DFT results

Cu2GeSe2Te (Imm2)
functional: DFT (PBEsol)
Debye temperature Θ_D from the average sound velocity: 253.7 K

SC16 gallium arsenide, under uniaxial strain of +3% in the [001] direction
functional: DFT (LDA)
calculated band gap: 0.00 eV
measured: unstrained GaAs (phase not stated): band gap 1.4 eV (n+ layer, rounded value)

B4NPAs2 (P-4m2, tetragonal)
functional: hybrid DFT (HSE06)
calculated band gap: 1.25 eV

Au2TlSb (R-3m, rhombohedral)
functional: DFT (PBEsol)
elastic stiffness constant C13: 63.47 GPa
elastic stiffness constant C33: 67.36 GPa
elastic stiffness constant C44: 25.10 GPa
Poisson's ratio (Hill): 0.421
longitudinal sound speed in the polycrystalline material: 2.550 km s⁻¹
shear sound speed (polycrystalline): 0.940 km s⁻¹

BaLa2SnO6 (R3)
functional: PBEsol+D3(BJ)
volume per atom: 16.4 Å³ per atom

Pt9TiHf2 (P-3m1, trigonal), -2.25% (0001) biaxial strain
functional: PET-OMAD-S (machine-learned potential)
volume per atom: 15.0 Å³ per atom

Zr4N (Cmmm)
functional: WC
DOS near E_F (about ±0.2 eV): 0.723 states/eV per atom

Co2FeCu7 (Pm)
functional: AM05
remark: doubtful: it includes the strain energy of another functional's geometry
enthalpy of formation: 0.07 eV atom⁻¹

ordered Ge0.75Si0.25 (P-4m2, tetragonal), pressurized to 8 GPa
functional: M06-SX
calculated band gap: 0.89 eV

PbCuAgSiTe4 (I-4, tetragonal)
functional: HSEsol
volume per atom: 30.6 Å³ per atom

Sn2BaCs2Te4 (C2/m, monoclinic)
functional: MACE-MPA-0 (machine-learned potential)
Voigt–Reuss–Hill shear modulus: 6.61 GPa
VRH-averaged elastic modulus E: 16.86 GPa
Poisson's ratio (Hill): 0.276
longitudinal sound speed in the polycrystalline material: 2.112 km s⁻¹
shear sound speed (polycrystalline): 1.175 km s⁻¹
Debye temperature Θ_D from the average sound velocity: 110.0 K

Al7PSb6 (I-4m2, tetragonal)
functional: PET-OMAD-S (machine-learned potential)
volume per atom: 27.7 Å³ per atom

TiHfSi (P4/nmm, tetragonal)
functional: r2SCAN+SOC
enthalpy of formation: -0.78 eV atom⁻¹

RbCdInCl6 (P312)
functional: PBEsol0+SOC
calculated smallest valence-to-conduction band gap at the same k-point: 5.641 eV

TiRuPt (P63/mmc)
functional: DFT (PBEsol)
DOS near E_F (about ±0.2 eV): 0.615 states/eV per atom
Voigt–Reuss–Hill shear modulus: 71.93 GPa
VRH-averaged elastic modulus E: 196.8 GPa
elastic stiffness constant C11: 372.0 GPa
elastic stiffness constant C12: 249.1 GPa
elastic stiffness constant C13: 135.7 GPa

Al3CoTi2 (P4/mmm, tetragonal)
functional: r2SCAN+SOC
DOS near E_F (about ±0.4 eV): 0.695 states/eV per atom